Computed values

Compound; Symmetry; System; Functional; Result
MnCu3In4; I4/mmm; -; PBEsol+SOC; computed VBM–CBM gap 0.00 eV
InGa₄P₅; I-4m2, tetragonal; -; OFR2; me* 0.13 m_e
Ba₅Al₆; P-6m2, hexagonal; potassium dopant on a barium site (K_Ba) (5-fold site), substituted fraction x = 1/15; HSE03; electronic density of states near the Fermi level (within about 0.4 eV) 0.575 states/eV per atom
antiperovskite Ba3SnO; Pm-3m; P substituting for O, 1 in 8; r2SCAN; "a-axis length 5.551 angstrom; average distance from the dopant site to its 6 nearest neighbors 2.947 angstrom; lattice volume change on a per-atom basis 4.718 %"